Computed values

LuHf2Ta4N8 (space group Cmcm, orthorhombic) by DFT-r2SCAN → volume 11.6 Å³/atom